r2SCAN+rVV10 run on Li2SnSeS2 (space group Cmc21), (010) surface finished: γ_surf = 0.47 J m-2
DFT (PBEsol) run on InVNbC (10-11) surface (space group P6_3mc) finished: γ_surf = 2.13 J m-2